Computed values

DFT-PBE predicts that In2ScAlN4 (P3m1) has a mass density of 5.183 g/cc, a mean NN distance of 2.053 angstrom, an a of 3.460 angstrom, a c of 11.05 angstrom and a ⟨d⟩ from the Sc site to its 4 NNs of 2.094 angstrom.
DFT-PBEsol predicts that CdZn2O3 (Cm) (ε_[010] = +1%, uniaxial) has a theoretical lowest direct bandgap of 0.148 eV.